DFT results

When intermetallic Li5CuAl2 (space group No. 160) (spin-orbit: if heavy) is calculated with isotropic Eliashberg theory in r2SCAN, the superconducting Tc within the isotropic approximation to Eliashberg theory is 1.8 K.

When intermetallic BaMg5In2 (space group No. 71) (spin-orbit: if heavy) is calculated with isotropic Eliashberg theory in r2SCAN, the superconducting Tc within the isotropic approximation to Eliashberg theory is 0.0 K.

When MgCu2-type CaAl2 is calculated with isotropic Eliashberg theory in r2SCAN, the superconducting Tc within the isotropic approximation to Eliashberg theory is 0.0 K.

We ran isotropic Eliashberg theory in PBEsol on La6In2O (space group Fm-3m) and found that its superconducting Tc within the isotropic approximation to Eliashberg theory is 6.0 K.

When intermetallic Sc3Mg2Pd3 (space group No. 193) is calculated with isotropic Eliashberg theory in r2SCAN, the superconducting Tc within the isotropic approximation to Eliashberg theory is 2.1 K.

We ran isotropic Eliashberg theory in r2SCAN on Ti4GeN3 (space group P63/mmc) and found that its superconducting Tc within the isotropic approximation to Eliashberg theory is 3.7 K.

When Sr2Ir2CuSi3 (strontium iridium copper silicide) (space group No. 38) (spin-orbit: if heavy) is calculated with Eliashberg theory (on r2SCAN's linear response, with PBEsol's spin-orbit correction), the superconducting Tc within the isotropic approximation to Eliashberg theory is 0.2 K, the anisotropic Eliashberg Tc with the r2SCAN functional (incl. SOC correction, if any) is 0.2 K, the λ is 0.39, the logarithmic average phonon frequency ω_log in r2SCAN, including any spin-orbit correction is 14.4 meV, the electronic heat capacity coefficient calculated with r2SCAN, after any correction for spin-orbit interaction is 11.03 mJ/(mol K²) and the clean-limit λL (r2SCAN, SOC-corrected where applicable) is 79 nm.

When Zr4CuGe (zirconium copper germanide) (space group No. 124) (spin-orbit: if heavy) is calculated with isotropic Eliashberg theory in r2SCAN, the superconducting Tc within the isotropic approximation to Eliashberg theory is 7.6 K.

When Sc6Mg2N (space group Fm-3m) is calculated with isotropic Eliashberg theory in r2SCAN, the superconducting Tc within the isotropic approximation to Eliashberg theory is 0.0 K.

When intermetallic Cu8In (space group No. 139) is calculated with isotropic Eliashberg theory in r2SCAN, the superconducting Tc within the isotropic approximation to Eliashberg theory is 0.0 K.

When CdSc8S4 (cadmium scandium sulfide) (space group No. 87) is calculated with isotropic Eliashberg theory in r2SCAN, the superconducting Tc within the isotropic approximation to Eliashberg theory is 0.3 K.

We ran isotropic Eliashberg theory in r2SCAN on HfTcB2 (hafnium technetium boride) (space group No. 62) and found that its superconducting Tc within the isotropic approximation to Eliashberg theory is 1.0 K.

When Tb3ReB7 (terbium rhenium boride) (space group No. 63) is calculated with isotropic Eliashberg theory in PBEsol, the superconducting Tc within the isotropic approximation to Eliashberg theory is 3.4 K.

When MoB3 (space group R-3m) is calculated with isotropic Eliashberg theory in r2SCAN, the superconducting Tc within the isotropic approximation to Eliashberg theory is 0.0 K.

We ran isotropic Eliashberg theory in r2SCAN on Tb4N3 (terbium nitride) (space group No. 139) and found that its superconducting Tc within the isotropic approximation to Eliashberg theory is 0.1 K.

We ran isotropic Eliashberg theory in PBEsol on Rh3In2S2 (rhodium indium sulfide) (space group No. 166) and found that its superconducting Tc within the isotropic approximation to Eliashberg theory is 0.6 K.

When fluorite-type CoSi2 (spin-orbit: if heavy) is calculated with isotropic Eliashberg theory in r2SCAN, the superconducting Tc within the isotropic approximation to Eliashberg theory is 0.4 K. In experiments on it, the superconducting temperature is 1.4 K (zero magnetic field).

When Ti6C2N (space group No. 136) is calculated with isotropic Eliashberg theory in r2SCAN, the superconducting Tc within the isotropic approximation to Eliashberg theory is 0.3 K.

We ran isotropic Eliashberg theory in r2SCAN on Sr8PdN4 (space group R-3m) and found that its superconducting Tc within the isotropic approximation to Eliashberg theory is 0.0 K.

When Ge2SiAs3 (space group No. 164) is calculated with isotropic Eliashberg theory in PBEsol, the superconducting Tc within the isotropic approximation to Eliashberg theory is 5.9 K.

When intermetallic LuPtSn (space group No. 189) is calculated with isotropic Eliashberg theory in r2SCAN, the superconducting Tc within the isotropic approximation to Eliashberg theory is 0.0 K.

We ran isotropic Eliashberg theory in r2SCAN on Ru2GeP (space group P21/c) and found that its superconducting Tc within the isotropic approximation to Eliashberg theory is 0.0 K.

We ran isotropic Eliashberg theory in r2SCAN on intermetallic Sc2RuZn3 (space group No. 194) (spin-orbit: if heavy) and found that its superconducting Tc within the isotropic approximation to Eliashberg theory is 3.2 K.

When intermetallic Sc2MgGa2 (space group No. 127) is calculated with isotropic Eliashberg theory in r2SCAN, the superconducting Tc within the isotropic approximation to Eliashberg theory is 0.4 K.